With a dielectric-dependent hybrid+SOC, we obtain for LaLuO3/LaInO3 on LaInO3(001) (remark: this method failed a lab check: barrier for electrons) an electron barrier from the first layer into the second of -2.02 eV.
Calculations on Ge/GaAs0.4375Sb0.5625 on GaAs0.75Sb0.25(110) with HSE06+SOC (remark: this method failed a lab check: barrier for electrons) yield an electron barrier from the first layer into the second of 0.383 eV.
Calculations on the junction between GaSb and InP, strained to InAs$_{0.0625}$P$_{0.9375}$ (110) with HSE06+SOC yield an electron barrier from the first layer into the second of -0.361 eV, a hole barrier from the first layer into the second of 1.30 eV, a computed first layer's gap of 0.416 eV and a computed second layer's gap of 1.36 eV.
With HSE06+SOC, we obtain for the junction between Ge and GaAs$_{1-x}$Sb$_x$ (x = 0.25), strained to In$_{0.25}$Ga$_{0.75}$As (110) (remark: this method failed a lab check: barrier for electrons) an electron barrier from the first layer into the second of 0.142 eV.
With HSE06+SOC, we obtain for the junction between InAs and AlAs$_{1-x}$Sb$_x$ (x = 0.0625), strained to InP (001) an electron barrier from the first layer into the second of 0.803 eV, a hole barrier from the first layer into the second of 0.437 eV, a computed first layer's gap of 0.319 eV and a computed second layer's gap of 1.56 eV.
With HSE06+SOC, we obtain for the junction between Al$_x$Ga$_{1-x}$N (x = 0.6875) and GaN, strained to GaN (0001) an electron barrier from the first layer into the second of -0.814 eV, a computed first layer's gap of 4.45 eV and a computed second layer's gap of 3.22 eV.
Calculations on the junction between In$_{0.3125}$Ga$_{0.6875}$As$_{0.6875}$P$_{0.3125}$ and In$_x$Al$_{1-x}$P (x = 0.4375), strained to GaAs (001) with HSE06+SOC yield an electron barrier from the first layer into the second of 0.172 eV, a hole barrier from the first layer into the second of 0.760 eV, a computed first layer's gap of 1.24 eV and a computed second layer's gap of 2.18 eV.
With HSE06+SOC, we obtain for the junction between InAs$_{1-x}$P$_x$ (x = 0.5625) and In$_x$Al$_{1-x}$As (x = 0.375), strained to InAs$_{0.25}$P$_{0.75}$ (001) an electron barrier from the first layer into the second of 0.575 eV, a hole barrier from the first layer into the second of 0.0468 eV, a computed first layer's gap of 0.887 eV and a computed second layer's gap of 1.51 eV.
With HSE06+SOC, we obtain for the junction between In$_{0.125}$Ga$_{0.875}$As$_{0.8125}$P$_{0.1875}$ and In$_x$Al$_{1-x}$P (x = 0.25), strained to GaAs (001) an electron barrier from the first layer into the second of -0.0228 eV, a hole barrier from the first layer into the second of 0.770 eV, a computed first layer's gap of 1.30 eV and a computed second layer's gap of 2.05 eV.
Calculations on the junction between In$_{0.375}$Ga$_{0.625}$As$_{0.3125}$P$_{0.6875}$ and In$_{0.5}$Ga$_{0.5}$As$_{0.1875}$P$_{0.8125}$, strained to GaAs (001) with HSE06+SOC yield an electron barrier from the first layer into the second of 0.0175 eV, a hole barrier from the first layer into the second of 0.0658 eV, a computed first layer's gap of 1.61 eV and a computed second layer's gap of 1.69 eV.
With HSE06+SOC, we obtain for Zn0.625Cd0.375Se/Cd0.25Mg0.75S0.375Se0.625 on Zn0.625Cd0.375Se(001) an electron barrier from the first layer into the second of 0.440 eV, a hole barrier from the first layer into the second of 0.768 eV, a computed first layer's gap of 1.85 eV and a computed second layer's gap of 3.06 eV.
With HSE06+SOC, we obtain for the junction between In$_x$Ga$_{1-x}$As (x = 0.75) and Al$_{0.6875}$Ga$_{0.3125}$As$_{0.75}$Sb$_{0.25}$, strained to In$_{0.25}$Al$_{0.75}$As (001) an electron barrier from the first layer into the second of 0.979 eV, a hole barrier from the first layer into the second of 0.195 eV, a computed first layer's gap of 0.468 eV and a computed second layer's gap of 1.64 eV.